DFT results

## ordered AlAs0.4Sb0.6 in R-3m, -2% uniaxial strain parallel to [0001]
PBEsol results
density of states within about 0.2 eV of the Fermi level: 0.396 states/eV per atom
energy relative to the unstrained cell: 2.045 meV/atom
uniaxial stress, positive in tension: -1.459 GPa

## BiSeI (bismuth selenoiodide) in P21/m
r²SCAN+D3(BJ) results
hole mass (harmonic mean over directions): 2.498 m_e

## Be2BO3H in R-3c, under biaxial strain of +3% in the (0001) plane
LDA results
remark: doubtful
electron effective mass: 1.96 electron masses

## Ga4As3Bi in P-43m
PET-OMAD-S (machine-learned potential) results
shear modulus (Hill average): 30.55 GPa
Young's modulus (Hill average): 77.26 GPa
elastic constant C11: 82.71 GPa
elastic constant C12: 40.71 GPa
elastic constant C44: 39.28 GPa
Poisson's ratio (Hill average): 0.265

## Ta6Mo in I4/mmm, at 3 GPa
PBEsol+DMFT results
largest lasting moment of a d shell in the paramagnet: 0.097 μB
largest instantaneous moment of a d shell: 1.722 μB
mass enhancement of the quasiparticles: 1.015

## InSbSe2 in C2/m
LDA results
volume: 29 Å³ per atom

## Au5Sn in R32, under biaxial strain of +3% in the (0001) plane, other dimensions fixed
HSE06 results
remark: doubtful: the k-mesh, or the interpolation on it, may be too coarse
density of states within about 0.2 eV of the Fermi level: 0.260 states/eV per atom
energy relative to the unstrained cell: 24.79 meV/atom

## Sn2NiF6 in P-3, spin-paired calculation
LDA+U results
remark: doubtful: it includes the strain energy of another functional's geometry
energy relative to the ferromagnetic start: 2666 meV per Ni atom

## 1T-niobium disulfide, -1% uniaxial strain parallel to [0001]
GFN1-xTB (tight binding) results
remark: doubtful: it relaxed to a cell whose proportions differ from the given one's by over 8%
density of states within about 0.2 eV of the Fermi level: 1.129 states/eV per atom
mean Fermi velocity: 2.023 10⁵ m/s
energy relative to the unstrained cell: 1.074 meV/atom
uniaxial stress, positive in tension: -1.801 GPa

## chalcopyrite cadmium silicon arsenide in I-42d
PBEsol results
hole mass (harmonic mean over directions): 0.103 m_e

## Cu2ZnGeTe4 in I-4
r2SCAN results
volume: 27 Å³ per atom

## VCoGe in Pnma
optB88-vdW results
remark: doubtful: the average over energy may be far from the value at the Fermi level itself, and can even change the other way
density of states within about 0.4 eV of the Fermi level: 0.909 states/eV per atom

## Ag8Fe in I4/mmm
SevenNet-l3i5 (machine-learned potential) results
remark: not the ground state
bulk modulus: 104 GPa

## In7Te in Fm-3m, -1.6% uniaxial strain parallel to [111]
HSE06 results
computed band gap: 0.0 eV

## Hf3Te2Se in C2/m
r²SCAN+D3(BJ) results
remark: doubtful: two programs disagree under rev-vdW-DF2
lattice constant c: 7.074 Å

## Cr4IrRhSi2 in P-4m2
PBEsol results
remark: doubtful
density: 9.559 g/cm³
mean distance to the nearest neighbour: 2.502 Å
lattice constant a: 4.096 Å
lattice constant c: 5.792 Å
mean distance from the Cr site to its 8 nearest neighbours: 2.508 Å